Computed values

Crystal	Symmetry	Case	Method	Result	expt.
InNbO₃	R3̄, #148	-	the study of doping limits (r2SCAN+rVV10, against HSE06's band edges)	p-type dopability limit above the valence band edge -0.36 eV	-
Cu₇In₈GeS₁₆	I4̄, #82	-	r2SCANh	D_calc 4.60 g/cm³; energy above the convex hull of competing phases 87 meV atom⁻¹	-
Sc₃C₄	P4/mnc, #128	-	r2SCAN	theoretical energy band gap 0.00 eV	-
Cu₂InAlTe₄	I4̄, #82	-	HSE06	theoretical direct band gap 1.54 eV; theoretical band gap with SOC 1.30 eV	-
arsenopyrite-type FeAsTe	-	-	r2SCANh	D_calc 8.06 g/cm³	density 7.98 g/cm³ (arsenopyrite type, 298 K, X-ray density)
SrCaLaBiO6	Pc	-	HSE06	formation energy per atom -2.40 eV/atom	-
monoclinic HfO2	P21/c	-	r2SCAN	elongation of the Wulff shape 1.05; equilibrium crystal shape (ECS) flatness 1.12; area fraction of the dominant facet family in the Wulff shape 48 %; area-weighted mean surface energy from the Wulff construction 1.40 J m⁻²; formation energy at a particle size of 5 nm -3.666 eV/atom; sphericity of the Wulff shape 0.89	-
ZrBeSi	P6₃/mmc, #194	(101̄1) slab	r2SCAN	electron work function 3.68 eV	-
Ti₂Ge₃Si	Pmma, #51	(113) slab	PBEsol	electron work function 4.46 eV	-
Hf₂V₂C₃	R3̄m, #166	-	r2SCAN	D_calc 9.85 g/cm³; energy above the convex hull of competing phases 138 meV atom⁻¹; E_coh 7.14 eV/atom; density of states at the Fermi level 0.37 per eV per atom	-
Cu₂MgSiSe₂S₂	C2, #5	-	DD-r2SCANH with spin-orbit coupling	DD-r²SCANH Eg(min. direct) − Eg(fundamental) 0.00 eV	-
Ga8Nb7PO32	Cm	-	r2SCANh	theoretical energy band gap 4.63 eV	-
Ag₂In₂Te₃S	C2, #5	-	DD-RSH-CAM with spin-orbit coupling	theoretical energy band gap 1.17 eV	-
alarsite (aluminum arsenate)	-	-	HSE06	theoretical direct band gap 6.40 eV; theoretical band gap with SOC 6.32 eV	-
eta-Hf₃N₂	R3̄m, #166	-	PBEsol	D_calc 13.75 g/cm³; energy above the convex hull of competing phases -7 meV atom⁻¹; density of states at the Fermi level 0.29 per eV per atom	-
La₄Si₃	I4̄3d, #220	-	r2SCAN+rVV10	volume 28.7 Å³ per atom	-
indium antimonide	-	(110) slab	r2SCAN+rVV10	depth of the conduction band minimum below the vacuum level in semilocal DFT 4.32 eV; ionization potential (semilocal DFT) 4.65 eV	electron affinity 4.59 eV (single crystal, (110) face, photoelectric threshold minus gap), ionisation energy 4.77 eV (single crystal, (110) face, 300 K, p-type, 5e14 cm-3, photoelectric emission)
double perovskite Ba₂LuSbO₆	-	-	r2SCAN+U ΔSCF, scaled to measurement	estimated energy of the first Ce³⁺ 4f–5d absorption band 3.20 eV	-
Sc₂ZnN	P4/nmm, #129	-	r2SCAN	volume 15.1 Å³ per atom	-
HgCdTe₂	R3m, #160	silver interstitial defect	r2SCAN+rVV10	binding energy for single-Ag insertion -1.21 eV; ΔV on adding one Ag atom 19.5 Å3; M_tot(host cell + one Ag atom) − M_tot(host cell) 0.00 Bohr magnetons	-
Ca₃VN₃	Cmcm, #63	-	r2SCAN	shear modulus G 55 GPa; Young's modulus of elasticity 138 GPa	-
Ce3Cu4Ge4	Immm	-	r2SCAN	volume 18.9 Å³ per atom	-
Ca2Ir2O7	Imma	-	r2SCAN	formation energy per atom -1.81 eV/atom	-
Hf₃CN₂	Immm, #71	-	r2SCAN	volume 11.8 Å³ per atom	-